Compound & System & Method & Remark & Result \\
\hline
gaseous Zn(CH2Ph)Cl & name: (benzyl)chlorozinc & G0W0@ωB97X-D3(BJ)//ωB97X-D3(BJ) & not checked against measurements & binding energy of occupied level 2 counted down from the HOMO, degenerate levels counted once 9.3 eV; binding energy of occupied level 3 counted down from the HOMO, degenerate levels counted once 11.2 eV; binding energy of occupied level 4 counted down from the HOMO, degenerate levels counted once 11.4 eV; binding energy of occupied level 5 counted down from the HOMO, degenerate levels counted once 12.2 eV; binding energy of occupied level 6 counted down from the HOMO, degenerate levels counted once 12.7 eV; binding energy of occupied level 7 counted down from the HOMO, degenerate levels counted once 13.2 eV \\
gaseous [AlH3]2 & name: aluminium trihydride dimer & G0W0@ωB97X-D3(BJ)//ωB97X-D3(BJ) & not checked against measurements & binding energy of occupied level 2 counted down from the HOMO, degenerate levels counted once 11.9 eV; binding energy of occupied level 3 counted down from the HOMO, degenerate levels counted once 12.2 eV; binding energy of occupied level 4 counted down from the HOMO, degenerate levels counted once 12.8 eV; binding energy of occupied level 5 counted down from the HOMO, degenerate levels counted once 14.0 eV; binding energy of occupied level 6 counted down from the HOMO, degenerate levels counted once 17.6 eV \\
gaseous AlCl2(StBu) & name: (tert-butanethiolato)dichloroaluminium & G0W0@ωB97X-D3(BJ)//ωB97X-D3(BJ) & not checked against measurements & binding energy of occupied level 2 counted down from the HOMO, degenerate levels counted once 10.7 eV; binding energy of occupied level 3 counted down from the HOMO, degenerate levels counted once 11.7 eV; binding energy of occupied level 4 counted down from the HOMO, degenerate levels counted once 12.1 eV; binding energy of occupied level 5 counted down from the HOMO, degenerate levels counted once 12.6 eV; binding energy of occupied level 6 counted down from the HOMO, degenerate levels counted once 12.6 eV; binding energy of occupied level 7 counted down from the HOMO, degenerate levels counted once 12.6 eV \\
gaseous ZnHF & name: fluorohydridozinc & G0W0@ωB97X-D3(BJ)//ωB97X-D3(BJ) & not checked against measurements & binding energy of occupied level 2 counted down from the HOMO, degenerate levels counted once 13.5 eV; binding energy of occupied level 3 counted down from the HOMO, degenerate levels counted once 14.2 eV; binding energy of occupied level 4 counted down from the HOMO, degenerate levels counted once 18.4 eV; binding energy of occupied level 5 counted down from the HOMO, degenerate levels counted once 18.6 eV; binding energy of occupied level 6 counted down from the HOMO, degenerate levels counted once 34.6 eV \\